Calculated properties

DFT-r2SCAN run on a-InGaO (In:Ga = 2:1), O atom (bonded to 2 In and 1 Ga; 3.23 Å from the defect) at interstitial H (charge +1; as a hydroxyl; nearest metals In at 2.5 Å, In at 2.5 Å, In at 2.8 Å, In at 3.0 Å and In at 3.1 Å) (remark: not checked against measurements; a learned potential made the glass; without the cell's charged background, about 0.2 eV higher per unit of positive charge; with the core hole its sign may differ) finished: initial-state O 1s core-level shift (CLS) from the mean O binding energy in the defect-free film = 0.39 eV, change in the atom's initial-state O 1s binding energy on introducing the defect = 0.04 eV
DFT-r2SCAN run on amorphous In-Ga-Zn oxide (In:Ga:Zn = 2:1:3), O atom (bonded to 1 In and 3 Zn; to 4 Zn without the defect; 2.72 Å from the defect) at interstitial H (charge +1; as a hydroxyl; nearest metals Zn at 2.4 Å, Ga at 2.4 Å, In at 2.4 Å, Zn at 2.6 Å and In at 2.7 Å) (remark: not checked against measurements; a learned potential made the glass; includes a lasting rearrangement of the glass; without the cell's charged background, about 0.2 eV higher per unit of positive charge; with the core hole its sign may differ) finished: initial-state O 1s core-level shift (CLS) from the mean O binding energy in the defect-free film = -0.41 eV, change in the atom's initial-state O 1s binding energy on introducing the defect = -0.20 eV
DFT-r2SCAN run on a-InZnO (In:Zn = 1:5), O atom (bonded to 1 In and 3 Zn; 3.07 Å from the defect) at an O vacancy (charge 0; the missing O was bonded to 2 In and 2 Zn; nearest metals In at 1.7 Å, Zn at 1.9 Å, Zn at 2.1 Å, In at 2.9 Å and Zn at 3.2 Å) (remark: not checked against measurements; a learned potential made the glass; it may ionize in a larger cell; with the core hole its sign may differ) finished: initial-state O 1s core-level shift (CLS) from the mean O binding energy in the defect-free film = -0.08 eV, change in the atom's initial-state O 1s binding energy on introducing the defect = -0.10 eV
DFT-r2SCAN run on In-Ga-Zn oxide (amorphous, 1:1:2 metal atomic ratio), O atom (bonded to 2 In, 1 Ga and 1 Zn; to 1 In, 1 Ga and 1 Zn without the defect; 2.88 Å from the defect) at an O vacancy (charge 0; the missing O was bonded to 1 In, 1 Ga and 2 Zn; nearest metals Ga at 1.6 Å, In at 1.6 Å, Zn at 2.7 Å, Zn at 2.9 Å and Ga at 3.1 Å) (remark: not checked against measurements; a learned potential made the glass; with the core hole its sign may differ) finished: initial-state O 1s core-level shift (CLS) from the mean O binding energy in the defect-free film = -0.15 eV, change in the atom's initial-state O 1s binding energy on introducing the defect = -0.05 eV
DFT-r2SCAN run on In-Ga-Zn oxide (amorphous, 2:3:1 metal atomic ratio), O atom (bonded to 3 In; 2.85 Å from the defect) at interstitial H (charge -1; as a hydroxyl; nearest metals Ga at 2.5 Å, In at 2.7 Å, In at 2.8 Å, In at 3.0 Å and Ga at 3.0 Å) (remark: not checked against measurements; a learned potential made the glass; it may ionize in a larger cell; metals trap two of the electrons, and in HSE06 such forms are almost never as stable as charge +1; without the cell's charged background, about 0.2 eV higher per unit of positive charge; with the core hole its sign may differ) finished: initial-state O 1s core-level shift (CLS) from the mean O binding energy in the defect-free film = -0.37 eV, change in the atom's initial-state O 1s binding energy on introducing the defect = 0.07 eV
DFT-r2SCAN run on a-GaZnO (Ga:Zn = 2:1), O atom (bonded to 2 Ga and 1 Zn; 3.33 Å from the defect) at interstitial H (charge +1; as a hydroxyl; nearest metals Ga at 2.3 Å, Ga at 2.6 Å, Ga at 2.7 Å, Ga at 3.1 Å and Ga at 3.3 Å) (remark: not checked against measurements; a learned potential made the glass; includes a lasting rearrangement of the glass; without the cell's charged background, about 0.2 eV higher per unit of positive charge; with the core hole its sign may differ) finished: initial-state O 1s core-level shift (CLS) from the mean O binding energy in the defect-free film = -0.09 eV, change in the atom's initial-state O 1s binding energy on introducing the defect = -0.15 eV
DFT-r2SCAN run on Ga2O3 in the amorphous phase, O atom (bonded to 3 Ga; 3.15 Å from the defect) at interstitial H (charge +1; as a hydroxyl; nearest metals Ga at 2.4 Å, Ga at 2.5 Å, Ga at 3.0 Å, Ga at 3.1 Å and Ga at 3.2 Å) (remark: not checked against measurements; a learned potential made the glass; without the cell's charged background, about 0.2 eV higher per unit of positive charge; with the core hole its sign may differ) finished: initial-state O 1s core-level shift (CLS) from the mean O binding energy in the defect-free film = -0.15 eV, change in the atom's initial-state O 1s binding energy on introducing the defect = 0.07 eV
DFT-r2SCAN run on amorphous In-Ga oxide (In:Ga = 1:5), O atom (bonded to 1 In and 2 Ga; 2.96 Å from the defect) at an O vacancy (charge 0; the missing O was bonded to 4 Ga; nearest metals Ga at 1.9 Å, Ga at 1.9 Å, Ga at 2.4 Å, Ga at 2.8 Å and Ga at 3.1 Å) (remark: not checked against measurements; a learned potential made the glass; includes a lasting rearrangement of the glass; with the core hole its sign may differ) finished: initial-state O 1s core-level shift (CLS) from the mean O binding energy in the defect-free film = 0.21 eV, change in the atom's initial-state O 1s binding energy on introducing the defect = -0.06 eV